r2SCAN+rVV10 predicts that molybdenum disulfide in P63/mmc (2H polytype, in tension along [2-1-10], other stresses relaxed) (remark: the structure may change to another form before the highest stress) has a min. Mo-S distance at max. stress (neighbors defined at zero strain) of 2.34 Å and a largest separation of initially neighbouring molybdenum and sulfur atoms at the highest stress reached of 2.52 Å.